DFT results

1. HfNiTa (space group P4/mbm): DFT (r2SCAN) G 45 GPa, elastic modulus (E) 124 GPa
2. MoN4Ti4 (space group I4/m): DFT (r2SCAN) G 177 GPa, elastic modulus (E) 436 GPa
3. Ni2O3 (space group P21/m): r2SCAN+U G 66 GPa, elastic modulus (E) 169 GPa
4. arsenopyrite-type AsFeSe: DFT (r2SCAN) G 112 GPa, elastic modulus (E) 263 GPa
5. B4CrY (space group Pbam): r2SCAN+rVV10 G 215 GPa, elastic modulus (E) 478 GPa
6. NbNi2Zr3 (space group Fd-3m): DFT (r2SCAN) G 38 GPa, elastic modulus (E) 103 GPa
7. AlBrSe (space group P63mc): r2SCAN+rVV10 G 15 GPa, elastic modulus (E) 37 GPa
8. CaB2C16 (space group Cm): DFT (r2SCAN) G 85 GPa, elastic modulus (E) 202 GPa
9. BeCd4Te5 (space group I-4m2): r2SCAN+rVV10 G 16 GPa, elastic modulus (E) 43 GPa
10. AlGaO3 (space group R32): DFT (r2SCAN) G 129 GPa, elastic modulus (E) 330 GPa
11. AsO3Y (space group P21/c): r2SCAN+rVV10 G 32 GPa, elastic modulus (E) 78 GPa
12. ordered Cd0.5Zn0.5O (space group P3m1): DFT (r2SCAN) G 18 GPa, elastic modulus (E) 52 GPa
13. Al4Ga2NaNi (space group P4/mmm): DFT (PBEsol) G 37 GPa, elastic modulus (E) 96 GPa
14. BaK2S3SeSn (space group Cc): DFT (r2SCAN) G 10 GPa, elastic modulus (E) 26 GPa
15. BaTi2O5 (space group C2): DFT (r2SCAN) G 70 GPa, elastic modulus (E) 180 GPa
16. Ga20N22O2Zn5 (space group Imm2): DFT (r2SCAN) G 39 GPa, elastic modulus (E) 107 GPa
17. N11Si6Y3 (space group P4bm): DFT (r2SCAN) G 102 GPa, elastic modulus (E) 251 GPa
18. Zn3NiTi2O9 (space group P3c1): DFT (r2SCAN) G 92 GPa, elastic modulus (E) 240 GPa
19. B2 ScCu (space group Pm-3m): r2SCAN+rVV10 G 46 GPa, elastic modulus (E) 119 GPa
20. CuGaGe2N4 (space group I-4): r2SCAN+rVV10 G 99 GPa, elastic modulus (E) 256 GPa
21. Cs2In3 (space group I4/mmm): DFT (r2SCAN) G 12 GPa, elastic modulus (E) 29 GPa
22. rock-salt GaN: DFT (r2SCAN) G 163 GPa, elastic modulus (E) 400 GPa [expt.: GaN (P63mc): shear modulus = 118 GPa, Young's modulus = 294 GPa]
23. GeMg4P4 (space group P-43m): DFT (r2SCAN) G 32 GPa, elastic modulus (E) 81 GPa
24. LiN2P (space group I-42d): DFT (r2SCAN) G 107 GPa, elastic modulus (E) 258 GPa
25. AuInGa (space group R-3m): DFT (r2SCAN) G 18 GPa, elastic modulus (E) 50 GPa
26. Cu3O2Tl (space group P-3m1): r2SCAN+U G 8 GPa, elastic modulus (E) 20 GPa
27. body-centered tetragonal BN: DFT (r2SCAN) G 328 GPa, elastic modulus (E) 758 GPa [expt.: BN (cubic (c-BN), F-43m): shear modulus = 405 GPa; BN (hexagonal, P63/mmc): Young's modulus = 35 GPa (ceramic, hot-pressed, perpendicular direction)]
28. 9R perovskite BaO3Si: DFT (r2SCAN) G 95 GPa, elastic modulus (E) 236 GPa
29. BaSb2Zn2 (space group P-3m1): DFT (r2SCAN) G 18 GPa, elastic modulus (E) 47 GPa
30. CoZn3 (space group R3): DFT (r2SCAN) G 43 GPa, elastic modulus (E) 115 GPa
31. NiAs-type TeV: DFT (r2SCAN) G 44 GPa, elastic modulus (E) 107 GPa
32. Rh3SbSn2 (space group P-62m): DFT (r2SCAN) G 58.8 GPa, elastic modulus (E) 155 GPa